Simulation summary

HSE06 (partly with r²SCAN force constants) + T-matrix and Boltzmann transport predicts that O incorporated on the Te sublattice (OTe) in ZnTe (space group F-43m) (charge q = 0, with off-site relaxation of O) (remark: the same calculation in r2SCAN missed its lab check) has a defect concentration for a 10% reduction in lattice thermal conductivity at room temperature of 5e+18 cm^-3 and a defect concentration for a 50% reduction in lattice thermal conductivity at room temperature of 7.7e+19 cm^-3.
r²SCAN+rVV10 gives lead- and fluorine-doped TiO2 anatase (1 Pb in place of titanium and 2 F in place of oxygen in 16 formula units) (lowest in energy of the arrangements tried, relaxed to σ_ij = 0, P-4m2 space group) (remark: not checked against measurements) an average Ti bond length of 1.936 Å, an effective coordination number (ECN) of titanium of 5.8, an average Pb bond length of 2.433 Å and an effective coordination number (ECN) of lead of 6.
HISS gives an O vacancy with added N near the interface of amorphous Al2O3 on amorphous In3GaZn2O8 (2.6 Å into the amorphous In3GaZn2O8 from interface 1) (remark: one site in one model; shallow levels aren't counted; the defect moves or rebonds away from this site; includes a wider rearrangement of the stack; a more oxidized form may be more stable) a stable charge state q at E_F = E_V (amorphous In3GaZn2O8) of 5 e.
PBEsol on rescaled r²SCAN geometries gives an extra O atom in amorphous ZrB2 (mean over cells, without zero-point energy) (remark: not checked against measurements; a most stable site has a host atom moved to another place, and a lower one may have been missed; a cell of the glass isn't fully settled; the settled glass's own saddles weren't calculated, which makes the barrier unsure; for H in metallic glasses such barriers are mostly above the measured ones; a learned potential made the glass) an activation energy of the diffusion coefficient of 2.58 eV.